At the LDA level, Ag2CuGaF6 (C2/m, no. 12) shows an atomic volume of 12.5 Å³/atom.
According to SCAN+rVV10, FrLaS2 (P6_3/mmc, no. 194) has an atomic volume of 33.0 Å³/atom.